MgSiPAs (No. 9) was studied in SevenNet-l3i5 (machine-learned potential), where its shear modulus (Hill average) equals 24.88 GPa, its Young's modulus (Hill average) equals 66.36 GPa, its Poisson's ratio (Hill average) equals 0.334, its longitudinal speed of sound in a polycrystal equals 5.860 km/s, its transverse speed of sound in a polycrystal equals 2.927 km/s and its elastic Debye temperature equals 345.6 K.